formula; symmetry; method; real permittivity ε′ at 633 nm; optical dielectric constant (imaginary part, 633 nm)
RhPt3Ga; Cmcm; r2SCAN meta-GGA; -10; 32